DFT results

We ran PET-OMat-S (machine-learned potential) on Sn₂CuCoNb₂ in P3m1 (uniaxial strain ε = +4.5% along [11̄00]) and found that its volume is 16.9 Å³ per atom.
When NbTaNa₂O₆ in R3̄ is calculated with SevenNet-l3i5 (machine-learned potential) (remark: doubtful: the cell is unstable against strain in DFT), the VRH shear modulus G is 54.36 GPa, the E_Hill is 143.0 GPa, the C11 is 235.6 GPa, the C12 is 69.10 GPa, the C13 is 82.54 GPa and the C33 is 222.9 GPa.
When Ge3Si3C2 in P3m1 is calculated with MS2, the density of electronic states g(E) within roughly 0.2 eV on either side of the Fermi level is 0.258 states/eV per atom.
We ran DFT-LDA on SnHgSTe in P4/mmm and found that its density of electronic states g(E) within roughly 0.2 eV on either side of the Fermi level is 0.246 states/eV per atom and its ⟨vF⟩ is 8.029 10⁵ m/s.
When AlWCAs in P3m1 is calculated with DFT (PBEsol), the ΔHf is 0.36 eV/atom.
When MoFe2Al in I4/mmm (+1.5% biaxial strain in the (001) plane) is calculated with DFT (PBEsol), the volume is 12.4 Å³ per atom.
When Mg2Cd2TeSe3 in R3m is calculated with PET-OMat-S (machine-learned potential) (remark: without LO-TO splitting), the maximum zone-center phonon frequency (no LO-TO splitting) is 304 cm-1.
When RuPbO₃ in Pm3̄m is calculated with DFT (PBEsol), the density ρ is 9.752 g/cm3, the ⟨dNN⟩ is 2.127 Å, the unit-cell parameter a is 3.929 Å and the mean distance between the lead site and the 12 closest atoms is 2.778 Å.